compound  space group  case  functional  remark  result
YRe2  P63/mmc  -  GGA-PBE  -  density of states within about 0.4 eV of the Fermi energy 0.757 states/eV per atom
body-centered cubic tungsten  -  Zn on a lattice site, 1 of 32 replaced  GGA-PBEsol  -  density of states within about 0.4 eV of the Fermi energy 0.445 states/eV per atom
CGeSi6  P3m1  substitutional As on the Ge site, 1 of 4 replaced  GGA-PBE  -  density of states within about 0.4 eV of the Fermi energy 0.136 states/eV per atom
Co7Al9  Pm-3m  neutral Co-on-Al antisite defect (next to 8 Al and 6 Co), 32-site supercell  GGA-PBEsol  -  density of states within about 0.4 eV of the Fermi energy 0.514 states/eV per atom; spin polarization near the Fermi level 4.13 %; total spin magnetic moment of the cell 0.698 Bohr magnetons; highest spin moment of any atom 0.078 Bohr magnetons
PbGe  F-43m  neutral Ge vacancy, 32-atom cell  AM05  -  density of states within about 0.4 eV of the Fermi energy 0.369 states/eV per atom
WMoN2  P3m1  -  r²SCAN+rVV10  -  density of states within about 0.4 eV of the Fermi energy 0.349 states/eV per atom
NiAs-type BiNi  -  -  GGA-PBE  -  density of states within about 0.4 eV of the Fermi energy 0.620 states/eV per atom
copper  I4/mmm  biaxially strained by -0.8% in the (001) plane  GGA-PBE  -  density of states within about 0.4 eV of the Fermi energy 0.292 states/eV per atom
Fe4Mn3Pt  P4/mmm  -  optB88-vdW  -  density of states within about 0.4 eV of the Fermi energy 1.392 states/eV per atom; spin polarization near the Fermi level 18.88 %; highest spin moment of any atom 2.101 Bohr magnetons
ScInAlAs3  P3m1  neutral native In interstitial, 24-site supercell  PW91  -  density of states within about 0.4 eV of the Fermi energy 0.299 states/eV per atom
TiNbC2  R-3m  substitutional B on the C site, 1 of 14 replaced  r²SCAN  -  density of states within about 0.4 eV of the Fermi energy 0.297 states/eV per atom
Hf7ZrC8  P4/mmm  neutral C-site vacancy (site 3 of 4), 32-site supercell  GGA-PBE  -  density of states within about 0.4 eV of the Fermi energy 0.191 states/eV per atom
TaWSe4  P-3m1  -  r²SCAN+D3(BJ)  -  density of states within about 0.4 eV of the Fermi energy 0.340 states/eV per atom
Sr2GaAl2Ge  Pmm2  substitutional Pb on the Ga site, 1 of 4 replaced  PBE+D3(BJ)  -  density of states within about 0.4 eV of the Fermi energy 0.354 states/eV per atom
Ga2NP  P3m1  neutral O interstitial, under -4.5% of biaxial strain in the (0001) plane, 36-atom cell  GGA-PBE  -  density of states within about 0.4 eV of the Fermi energy 0.083 states/eV per atom
TaMoS4  P-3m1  neutral S vacancy (site 2 of 4), 36-atom cell  PBE+D3(BJ)  doubtful  density of states within about 0.4 eV of the Fermi energy 0.289 states/eV per atom
HfPtSe4  P-3m1  -  r²SCAN+rVV10  doubtful: the average over energy may be far from the value at the Fermi level itself, and can even change the other way  density of states within about 0.4 eV of the Fermi energy 0.074 states/eV per atom
LaCu4Ni  Cmmm  -  SCAN  -  density of states within about 0.4 eV of the Fermi energy 0.499 states/eV per atom
Ni6AsP2  P-6  -  PW91  -  density of states within about 0.4 eV of the Fermi energy 0.582 states/eV per atom; Ni2P–Ni2As mixing energy (P-62m endmembers as reference) -15.86 meV atom⁻¹
Fe5Co4Pd  P4/mmm  -  AM05  -  density of states within about 0.4 eV of the Fermi energy 0.865 states/eV per atom; spin polarization near the Fermi level -64.00 %; highest spin moment of any atom 2.895 Bohr magnetons
Ba3Au2  R-3  neutral Ba-site vacancy (4-fold site), 30-site supercell  GGA-PBEsol  -  density of states within about 0.4 eV of the Fermi energy 0.803 states/eV per atom
Fe2Co  R32  -  GGA-PBEsol  -  density of states within about 0.4 eV of the Fermi energy 1.547 states/eV per atom
Ca2CuO2Br2  -  substitutional Te on the Br site in a sheet, 1 of 8 replaced  r²SCAN+SOC  doubtful  density of states within about 0.4 eV of the Fermi energy 0.220 states/eV per atom
CaBe2Ge2  P4/nmm  substitutional Zr on the Ca site, 1 of 8 replaced  GGA-PBEsol  -  density of states within about 0.4 eV of the Fermi energy 0.186 states/eV per atom